According to collision-limit rate theory on CCSD(T)//ωB97X-D3(BJ), the insertion Al(CH$_{3}$)$_{2}$Cl(g) + SiCl$_{2}$(g) → Al(SiCl$_{3}$)(CH$_{3}$)$_{2}$(g) (remark: the same calculation in ωB97M-V missed its lab check on rates; no saddle was found, and the real rate may be far lower; may be far slower at low pressure) has a log10 of an upper bound on the rate constant in cm³ molecule⁻¹ s⁻¹ (100 °C, high-pressure limit) of -9.5, a log10 of an upper bound on the rate constant in cm³ molecule⁻¹ s⁻¹ (200 °C, high-pressure limit) of -9.4, a log10 of an upper bound on the rate constant in cm³ molecule⁻¹ s⁻¹ (300 °C, high-pressure limit) of -9.5 and a log10 of an upper bound on the rate constant in cm³ molecule⁻¹ s⁻¹ (400 °C, high-pressure limit) of -9.7.
At the ωB97M-V/C-PCM//B3LYP-D4 level, F⁻-promoted hydrolytic cleavage of the Si–N bond of Si(NHSiH$_{3}$)$_{3}$-NH$_{2}$ (a cluster representing silicon nitride) in water (explicit solvation by 3 further H2O, 1 mol dm⁻³ etchant, by an associative mechanism) (remark: this method missed its lab check; the change with temperature is unreliable; ωB97M-V's Si-N barriers are far below those from measured etch rates) shows a log10 of the Eyring rate per bond in s⁻¹ (80 °C, 1 mol/L of etchant) of -5.1.
At the PBEsol ΔSCF on r2SCAN+rVV10 geometries level, an N atom (in C6H19N3OTa; bonded to 2 C and Ta; N-C 1.45 to 1.46 Å, N-Ta 2.00 Å) of the adsorbed product of the step O-Ta(NMe2)4* + H2O → O-Ta(NMe2)3(OH)* + HNMe2 (earlier: Ta(NMe2)5 binds at O-H and loses NMe2 as HNMe2) on (101)-oriented α-cristobalite SiO$_{2}$ with a single-silanol surface concentration of 4.9 × 10¹⁴ cm⁻² (at a coverage of 0.61/nm²) (remark: its lab check passed, but had no case like this; the product may have lower forms) shows a core-level N 1s binding energy (from the vacuum level of the adsorbate-free surface, calibrated to one measured line) of 403.78 eV.
According to RPBE//r2SCAN+rVV10, the reaction N(surface) + H2O(g) + 1/2 H2(g) → O(surface) + NH3(g) on initially bare cubic TaN(100), after replacing 7.8 N per nm² by O (0.77 nm² cell) (remark: not checked against measurements; a rebuilt layer, which a real surface needn't reach; the starting surface has a lower form) has a mean reaction energy (from zero up to this coverage) of -1.31 eV and a mean reaction energy (from 5.2 per nm² up to this coverage) of -1.36 eV.
At the DLPNO-CCSD(T)/CBS//B3LYP-D4 plus ωB97M-V/SMD solvation level, the reaction in water of the HF$_{2}$⁻ anion with the silicon nitride model compound SiF$_{3}$-NHSiH$_{3}$ to break the Si–N bond (explicit solvation by 3 further H2O, 1 mol dm⁻³ etchant, by an associative mechanism) (remark: this method missed its lab check; the change with temperature is unreliable; ωB97M-V's Si-N barriers are far below those from measured etch rates) shows a log10 of the Eyring rate per bond in s⁻¹ (80 °C, 1 mol/L of etchant) of 7.6.
According to RPBE//rev-vdW-DF2, CH3-precovered Rh(111) (6.4 CH3 per nm²) with adsorbed RhCl(PF3)2 (simulation cell of 1.57 nm² in the surface plane) (remark: the same calculation in rev-vdW-DF2 missed its lab check on clean surfaces) has an adsorption energy (negative if bound) of -0.51 eV.
According to r2SCAN + SOC + Boltzmann transport with a constant mean free path, cubic Laves phase LuIr$_{2}$ (r²SCAN geometry) (remark: the same calculation in r2SCAN missed its lab check; the mean Hall coefficient's sign depends on the scattering that is assumed) has an ordinary weak-field Hall coefficient at 295 K (negative if electron-like) of 0.292 ×10⁻¹⁰ m³/C.
At the ωB97M-V without VV10//ωB97X-D3(BJ) level, gaseous Al(MeCp) (name: (methylcyclopentadienyl)aluminium) (remark: not checked against measurements) shows a mean static electronic polarizability of 15.5 Å³.
At the RPA@PBEsol//r2SCAN+rVV10 level, the reaction NH2(surface) + HBr(g) → Br(surface) + NH3(g) on NH$_{2}$/NH$_{3}$-terminated AlN(0001) (3:1, one ligand on every top Al) after NH$_{2}$-to-Br exchange at 3.0 sites/nm² (1.00 nm² supercell) (remark: not checked against measurements; a rebuilt layer, which a real surface needn't reach; the polar slab has an unscreened field) shows a mean reaction energy (from zero up to this coverage) of -0.91 eV.
At the HSE06 + Boltzmann transport with a constant mean free path level, filled skutterudite BaPt$_{4}$Ge$_{12}$ (r²SCAN geometry) (remark: not checked against measurements) shows a transverse orbital magnetoresistance Δρ/ρ (averaged over three axes, with field times mean free path at 100 T nm) of 5.2 %, a transverse orbital magnetoresistance Δρ/ρ (averaged over three axes, with field times mean free path at 1000 T nm) of 120 %, a longitudinal orbital magnetoresistance Δρ/ρ (averaged over three axes, with field times mean free path at 100 T nm) of 2.6 % and a longitudinal orbital magnetoresistance Δρ/ρ (averaged over three axes, with field times mean free path at 1000 T nm) of 36 %.
At the optB88-vdW//rev-vdW-DF2 level, Al(CH$_{3}$)$_{3}$I adsorbed on the Mo(110) surface (remark: the same calculation in rev-vdW-DF2 missed its lab check; an adsorbate has partly split; a pose with a barely broken bond is lower; some starts fell apart, so it may be short-lived) shows a formation energy (against Al(s), CH4(g), HI(g) and H2(g)) of -1.49 eV.
At the r2SCAN meta-GGA level, an O atom (bonded to 4 In; 1.93 Å from the defect) at interstitial H (charge +1; as a hydroxyl; nearest metals In at 2.5 Å, In at 2.5 Å, In at 2.6 Å, In at 2.7 Å and In at 2.8 Å) in In$_{2}$O$_{3}$ (amorphous) (remark: not checked against measurements; a learned potential made the glass; without the cell's charged background, about 0.2 eV higher per unit of positive charge; with the core hole its sign may differ) shows an initial-state O 1s binding-energy shift (relative to its element's mean in the defect-free film) of 0.33 eV and an initial-state O 1s binding-energy shift (relative to the same atom without the defect) of 0.14 eV.
At the r2SCAN meta-GGA level, In$_\text{Al}$ in RuAl [#221] (remark: not checked against measurements) shows a formation energy relative to that of In's most stable site (extreme Ru-rich limit, where a native defect costs no energy) of 0.00 eV, a formation energy relative to that of In's most stable site (extreme Al-rich limit, where a native defect costs no energy) of 1.11 eV and a formation energy relative to that of In's most stable site (chemical potentials midway between their two extremes) of 0.16 eV.
At the ωB97M-V//ωB97X-D3(BJ) level, the gas-phase dissociation ZrCp2Me⁺ → ZrCp2⁺ + CH3 (remark: not checked against measurements) shows a dissociation energy at 0 K of 2.44 eV.
At the DD-PBE0 on HSE06 geometries level, C on Al's site next to a vacancy of Al in α-Al2O3 [R-3c] (charge 0, spin 1, about C1 symmetry, nucleus: Al with 6 O at 1.84 to 1.98 Å, 1.87 Å from the atom with the most spin) (remark: the ground state is unsure; the isotropic part lacks core polarization) shows an isotropic ²⁷Al hyperfine coupling a of -13.4 MHz and an axial ²⁷Al hyperfine coupling b (A∥ = a + 2b) of 0.60 MHz.
At the CCSD(T)//ωB97X-D3(BJ) level, the gas-phase dissociative ionization e⁻ + SbMe → Sb⁺ + CH3 + 2 e⁻ (remark: not checked against measurements; an atom's spin-orbit lowering may be too small) shows a thermochemical threshold energy at 0 K of 10.68 eV.